Calculated properties

Task: estimate the DFT (r2SCAN) result for monoclinic GeSi₂S₆ in C2/c.
Answer: Ge RMS displacement per axis at 298 K 0.102 angstrom, Si RMS displacement per axis at 298 K 0.097 angstrom and S RMS displacement per axis at 298 K 0.123 angstrom

Q: What does r2SCAN+rVV10 give for monoclinic SnTeSe₄ in C2/m (temperature: 600 K)?
A: The frequency below which phonons contribute 50% of κL in 100 nm grains is 41 1/cm and the frequency below which phonons contribute 90% of κL in 100 nm grains is 115 1/cm.

Q: What does HSE06 with spin–orbit coupling give for electron carriers in rhombohedral ordered SrSe₀.₅S₀.₅ in R3̄m?
A: The thermopower S with 1e+18 carriers/cm³ at 900 K is -633 μV/K, the thermopower S with 1e+19 carriers/cm³ at 900 K is -435 μV/K, the thermopower S with 1e+20 carriers/cm³ at 900 K is -242 μV/K and the thermopower S with 1e+21 carriers/cm³ at 900 K is -87 μV/K.

Task: estimate the DFT (r2SCAN) result for monoclinic potassium chromium sulfide KCr₃S₅ in C2/m (temperature: 300 K).
Answer: third-order anharmonic force in classically sampled thermal configurations as a percent of the harmonic force 16, percentage of the inverse lifetime of heat-carrying phonons due to four-phonon collisions 13 and Wigner coherence term as a percentage of total κL 4